Simulation summary

* tetragonal Ga2GeS (space group I-42d): r²SCAN Raman shift Δν̃ of the most intense peak 193 1/cm, percent area of the most intense Raman band 57, scattering efficiency per unit path length and solid angle of the strongest Raman peak 9400 ×10⁻⁹ per cm per sr, sum of the scattering efficiencies of all Raman lines 17000 ×10⁻⁹ per cm per sr, isotropic average of the electronic dielectric tensor 11.11
* LiAlSi2O6·H2O (space group P1): r²SCAN Raman shift Δν̃ of the most intense peak 3449 1/cm, percent area of the most intense Raman band 21, scattering efficiency per unit path length and solid angle of the strongest Raman peak 18 ×10⁻⁹ per cm per sr, sum of the scattering efficiencies of all Raman lines 86 ×10⁻⁹ per cm per sr, isotropic average of the electronic dielectric tensor 2.31